Computed values

formula & case & theory & smallest-magnitude principal value of the ¹⁷O hyperfine tensor [MHz] & ¹⁷O A-tensor eigenvalue of intermediate magnitude [MHz] & ¹⁷O HFC principal value A$_{ii}$ (greatest in magnitude) [MHz] & core-polarisation term of the isotropic ¹⁷O HFCC [MHz] \\
\hline
monoclinic zirconium(IV) oxide & substitutional Co impurity at the Zr site (Co$_{\mathrm{Zr}}$), charge -2, spin 3/2, about C1 symmetry, nucleus: O with 2 Zr at 1.97 to 2.09 Å and 1 Co at 2.06 Å, 2.06 Å from the atom with the most spin & HSE & -9.63 & -11.0 & -17.2 & 1.53 \\